Compound  System  Method  Remark  +4/+3 trap level above the valence band edge of amorphous InGaZnO4 [eV]
carbon on oxygen's site with extra fluorine near the interface of amorphous SiO2 on amorphous InGaZnO4, model 2  3.7 Å from interface 1 on the amorphous InGaZnO4 side  HISS  one site in one model; a metastable level in HSE06; the glass itself may hold the carrier; includes a wider rearrangement of the stack; an unsure charge correction; the same calculation in HSE06 missed its lab check  0.97